First-principles data

Compound	Space group	Case	Functional	E$_f$ [eV]
B$_8$Nb$_3$Zr	P6/mmm	neutral zirconium antisite on the niobium site, 24-atom supercell, referenced to the pure elements	PBE	-0.82
K$_4$P$_2$Zn	R-3m	neutral vacant potassium site (10-fold site), referenced to the elemental phases, 28 atoms per supercell, biaxial ε$_∥$ = +1% in (0001)	PET-OMat-S (machine-learned potential)	1.19